When VPtSe4 [C2/m, no. 12] is calculated with r2SCAN+rVV10 (remark: doubtful: it includes the strain energy of another functional's geometry), the E_f is -0.58 eV per atom.
When PbSi5CGe5 [P3m1, no. 156] is calculated with HSE (remark: doubtful: it includes the strain energy of another functional's geometry), the E_f is 0.34 eV per atom.